rev-vdW-DF2//r2SCAN+rVV10 run on otherwise bare GaN(10-10) surface with adsorbed acetylacetone enol, adsorbed without dissociation, 1.01/nm² (remark: not checked against measurements; at best metastable, as a reacted form is lower in r2SCAN+rVV10) finished: E_slab+ads − E_slab − E_ads,free = -2.15 eV
r2SCAN+rVV10 run on RuCp2 adsorbed on Mo(110), with half a layer of O in threefold hollows (2×1), adsorbed without dissociation, 0.89/nm² (remark: not checked against measurements) finished: E_slab+ads − E_slab − E_ads,free = -0.82 eV
r2SCAN+rVV10 run on NF3 on (1×1)-H/Ru(0001), H at fcc sites, adsorbed without dissociation, 0.99/nm² (remark: not checked against measurements) finished: E_slab+ads − E_slab − E_ads,free = -0.21 eV
vdW-DF2 run on CpH adsorbed on bare Rh(111), adsorbed without dissociation, 1.01/nm² (remark: the same calculation in r2SCAN+rVV10 missed its lab check) finished: E_slab+ads − E_slab − E_ads,free = -1.04 eV
rev-vdW-DF2//r2SCAN+rVV10 run on Hf(OtBu)4 adsorbed on amorphous Al2O3 with 7.2 OH per nm², adsorbed without dissociation, 0.45/nm² (remark: not checked against measurements; partly dissociated, with a bond stretched by over 18%; one small patch, and a learned potential made the glass; the surface is metastable, as it has a lower form; a bond of the surface opens) finished: E_slab+ads − E_slab − E_ads,free = -1.65 eV
CCSD(T)-corrected RPA+rSE//r2SCAN+rVV10 run on SiH4 adsorbed on α-cristobalite SiO2(101) with 4.9 Si-H per nm², coverage 0.61 per nm², intact (remark: not checked against measurements) finished: E_slab+ads − E_slab − E_ads,free = -0.16 eV
HSE06-D3//r2SCAN+rVV10 run on HBr adsorbed on Si(111), with one H on each top Si atom, coverage 0.87 per nm², intact (remark: not checked against measurements) finished: E_slab+ads − E_slab − E_ads,free = -0.20 eV
HSE06-D3//r2SCAN+rVV10 run on trifluoroacetylacetone (enol) adsorbed on bare anatase TiO2(101), adsorbed without dissociation, 0.86/nm² (remark: not checked against measurements) finished: E_slab+ads − E_slab − E_ads,free = -1.24 eV
r2SCAN+rVV10//rev-vdW-DF2 run on CH3CN(ads) on CoSi2(111) with Si termination (remark: the same calculation in rev-vdW-DF2 missed its lab check) finished: chemisorption or physisorption energy (negative if bound) = -1.50 eV, E_f [CH4(g)/NH3(g)/H2(g) reference] = 2.33 eV
vdW-DF2 run on EtI adsorbed on bare θ-TaN(0001), ending in Ta, adsorbed without dissociation, 1.12/nm² (remark: the same calculation in r2SCAN+rVV10 missed its lab check; the surface is metastable, as it has a lower form; at best metastable, as a reacted form is lower in r2SCAN+rVV10) finished: E_slab+ads − E_slab − E_ads,free = -1.13 eV
rev-vdW-DF2 run on RhF5 on Al/Rh-terminated RhAl(110) (remark: this method missed its lab check) finished: chemisorption or physisorption energy (negative if bound) = -7.18 eV, reaction energy of formation from solid rhodium, gaseous HF and gaseous H2 = -0.58 eV
ωB97M-V//r2SCAN+rVV10 run on GeH4 adsorbed on hydroxylated monoclinic HfO2(-111), with 2.3 terminal OH, 2.3 bridging OH and 2.3 H2O per nm², adsorbed without dissociation, 0.76/nm² (remark: not checked against measurements) finished: E_slab+ads − E_slab − E_ads,free = -0.40 eV
ωB97M-V//r2SCAN+rVV10 run on SiMe3(OMe) adsorbed on β-Si3N4(0001) with 6.0 NH2 and 6.0 NH per nm², adsorbed without dissociation, 0.67/nm² (remark: not checked against measurements) finished: E_slab+ads − E_slab − E_ads,free = -0.52 eV
vdW-DF2 run on SiMe3(OH) adsorbed on bare TiN(100), adsorbed without dissociation, 0.86/nm² (remark: the same calculation in r2SCAN+rVV10 missed its lab check) finished: E_slab+ads − E_slab − E_ads,free = -0.84 eV
rev-vdW-DF2 run on trimethyl(pyrrolidino)silane adsorbed on bare RuO2(110), adsorbed without dissociation, 0.85/nm² (remark: the same calculation in r2SCAN+rVV10 missed its lab check; at best metastable, as a reacted form is lower in r2SCAN+rVV10) finished: E_slab+ads − E_slab − E_ads,free = -1.63 eV
optB88-vdW//rev-vdW-DF2 run on Cl(ads) on Si-precovered, Si-terminated C54-TiSi2(111) (17.6 Si adatoms per nm²), slab area 1.36 × 10⁻¹⁴ cm² per cell (remark: the same calculation in rev-vdW-DF2 missed its lab check on clean surfaces; the surface itself rearranges; the layer rearranges into a lower form than its reference; the layer has a lower arrangement that the search missed; the search may have missed a lower arrangement of the layer) finished: chemisorption or physisorption energy (negative if bound) = -4.04 eV, adsorption energy relative to that on the clean surface (positive = destabilized) = -0.79 eV
rev-vdW-DF2//r2SCAN+rVV10 run on SiMe3(OEt) adsorbed on amorphous Si2N2O with 1.7 NH2, 3.4 OH and 3.4 NH per nm², adsorbed without dissociation, 0.85/nm² (remark: not checked against measurements; one small patch, and a learned potential made the glass; the surface is metastable, as it has a lower form) finished: E_slab+ads − E_slab − E_ads,free = -0.76 eV
RPBE-D3//r2SCAN+rVV10 run on C2H6 adsorbed on hydroxylated monoclinic ZrO2(-111) with 4.5 × 10¹⁴ bridging OH per cm², adsorbed without dissociation, 0.75/nm² (remark: not checked against measurements) finished: E_slab+ads − E_slab − E_ads,free = -0.35 eV
RPBE//rev-vdW-DF2 run on BHCl2 adsorbed on Co(0001) (remark: the same calculation in rev-vdW-DF2 missed its lab check) finished: chemisorption or physisorption energy (negative if bound) = -0.55 eV, E_f [HCl(g)/BH3(g)/H2(g) reference] = -2.17 eV
HSE06-D3//r2SCAN+rVV10 run on HfCl4 on fluorinated bixbyite In2O3(111) (3.4 bridging F/nm²), adsorbed without dissociation, 0.56/nm² (remark: not checked against measurements; a bond of the surface opens) finished: E_slab+ads − E_slab − E_ads,free = -2.93 eV
optB88-vdW//rev-vdW-DF2 run on Ir(MeCp)(chd) adsorbed on Ir(111) precovered with 5.6 CO per nm², 1.61 nm² cell, chd: 1,3-cyclohexadiene (remark: the same calculation in rev-vdW-DF2 missed its lab check on clean surfaces; includes a transfer of charge that depends on the cell, and is probably overstated) finished: chemisorption or physisorption energy (negative if bound) = -1.23 eV
rev-vdW-DF2 run on Al(CH3)2Cl adsorbed on Al-terminated θ-CuAl2(001) precovered with 6.8 CH3 per nm², 1.46 nm² cell (remark: this method missed its lab check on clean surfaces; the surface itself rearranges) finished: chemisorption or physisorption energy (negative if bound) = -0.55 eV
optB88-vdW//rev-vdW-DF2 run on Ru(acac)3 adsorbed on Al-terminated RuAl(100), acac: acetylacetonate (remark: the same calculation in rev-vdW-DF2 missed its lab check) finished: chemisorption or physisorption energy (negative if bound) = -3.85 eV, formation energy (reference phases: Ru(s), CH4(g), H2O(g), H2(g)) = 12.56 eV
ωB97M-V//r2SCAN+rVV10 run on HCl adsorbed on fluorinated rutile GeO2(110), with 5.6 terminal F and 5.6 bridging F per nm², coverage 0.93 per nm², intact (remark: not checked against measurements; depends on the slab's thickness) finished: E_slab+ads − E_slab − E_ads,free = -0.26 eV
RPBE//rev-vdW-DF2 run on CH3Br/γ-TiAl(110) (Al-terminated) (remark: the same calculation in rev-vdW-DF2 missed its lab check) finished: chemisorption or physisorption energy (negative if bound) = 0.01 eV, E_f [CH4(g)/HBr(g)/H2(g) reference] = 0.85 eV
optB88-vdW//rev-vdW-DF2 run on SiH3Cl(ads) on NiSi2(111) with Si termination (remark: the same calculation in rev-vdW-DF2 missed its lab check) finished: chemisorption or physisorption energy (negative if bound) = -0.36 eV, E_f [SiH4(g)/HCl(g)/H2(g) reference] = -1.15 eV
ωB97M-V//r2SCAN+rVV10 run on HCl adsorbed on monolayer MoSe2 (freestanding), adsorbed without dissociation, 0.66/nm² (remark: not checked against measurements) finished: E_slab+ads − E_slab − E_ads,free = -0.16 eV
r2SCAN+rVV10 run on TaCl5 adsorbed on monolayer MoS2 (freestanding), adsorbed without dissociation, 0.72/nm² (remark: not checked against measurements) finished: E_slab+ads − E_slab − E_ads,free = -0.45 eV
optB88-vdW//rev-vdW-DF2 run on SiCl4 adsorbed on Si-terminated MnP-type RhSi(011) (axes b < a < c) (remark: the same calculation in rev-vdW-DF2 missed its lab check) finished: chemisorption or physisorption energy (negative if bound) = -0.56 eV, E_f [HCl(g)/SiH4(g)/H2(g) reference] = -3.81 eV
HSE06-D3//r2SCAN+rVV10 run on otherwise bare In0.5Ga0.5As(110) surface with adsorbed acetylacetone enol, adsorbed without dissociation, 0.69/nm² (remark: the same calculation in r2SCAN+rVV10 missed its lab check; the alloy is an ordered stand-in) finished: E_slab+ads − E_slab − E_ads,free = -1.13 eV
rev-vdW-DF2//r2SCAN+rVV10 run on AlCl3 adsorbed on AlN(0001) with OH on 3/4 of the top Al atoms and H2O on the remaining 1/4, adsorbed without dissociation, 1.00/nm² (remark: not checked against measurements; the slab has an unscreened polarization field; counts from the monomer, though the vapour can be largely dimers; the surface is metastable, as it has a lower form; a bond of the surface opens) finished: E_slab+ads − E_slab − E_ads,free = -2.59 eV
RPBE//rev-vdW-DF2 run on CuF adsorbed on Cu(111) (remark: the same calculation in rev-vdW-DF2 missed its lab check) finished: chemisorption or physisorption energy (negative if bound) = -1.78 eV, reaction energy of formation from solid copper, gaseous HF and gaseous H2 = 0.76 eV